DFT results

DFT-HSE06 predicts that InGaTa₂O₈ (space group Cm) has a mean distance from the Ga site to its 6 nearest neighbours of 2.048 Å. r²SCAN+rVV10 gives BiAs₂GaSe₂Te₄ (space group Pm) a mean distance from the Ga site to its 6 nearest neighbours of 2.932 Å. DFT-PBEsol predicts that Ba₂LuGaAu₂Te₆ (space group C2/m) has a mean distance from the Ga site to its 6 nearest neighbours of 2.869 Å. DFT-r2SCAN gives Ga₃Te₄ (space group C2/m) a mean distance from the Ga site to its 6 nearest neighbours of 2.967 Å. DFT-r2SCAN gives ScGaN2 (space group Cm) a mean distance from the Ga site to its 6 nearest neighbours of 2.172 Å. DFT-PBEsol gives CrGaF6 (space group R-3) (remark: doubtful) a mean distance from the Ga site to its 6 nearest neighbours of 1.901 Å. DFT-HSE06 predicts that La₂ScGaO₆ (space group C2/m) has a mean distance from the Ga site to its 6 nearest neighbours of 1.989 Å. DFT-PBEsol gives Y₂ScGaN₄ (space group C2/m) a mean distance from the Ga site to its 6 nearest neighbours of 2.266 Å. DFT-PBEsol gives Sn₂BiGaSe₂S₃ (space group Cm) a mean distance from the Ga site to its 6 nearest neighbours of 2.723 Å. DFT-r2SCAN predicts that Ga₄SSe₅ (space group C2/m) has a mean distance from the Ga site to its 6 nearest neighbours of 2.593 Å. DFT-r2SCAN predicts that GaAsO₄ (space group P2₁/c) has a mean distance from the Ga site to its 6 nearest neighbours of 1.968 Å. DFT-PBEsol predicts that Ga₂Ge₂Te₇ (space group C2/m) has a mean distance from the Ga site to its 6 nearest neighbours of 2.949 Å. r²SCAN+rVV10 gives Bi₃GaS₃Te₃ (space group Pm) a mean distance from the Ga site to its 6 nearest neighbours of 2.894 Å. DFT-r2SCAN gives Mo₂WGa₃O₁₂ (space group C2/m) a mean distance from the Ga site to its 6 nearest neighbours of 1.980 Å.